{"formula": "α-cristobalite SiO2(101) with 4.9 single silanols per nm²", "case": "band of the skeletal bend at N bonded to two C and Hf (mixed with the rock of CH3 bonded to C; the highest in wavenumber of 3 such; one mode per cell) at the reacting site after the step O-H* + Hf(NEt2)4 → O-Hf(NEt2)3* + HNEt2, 1.6 nm² cell", "xc": "r2SCAN+rVV10", "remark": "such values missed their lab check in r2SCAN+rVV10; the product may have lower forms", "harm. freq. [cm-1]": 569, "harmonic frequency with H replaced by D [cm-1]": 480}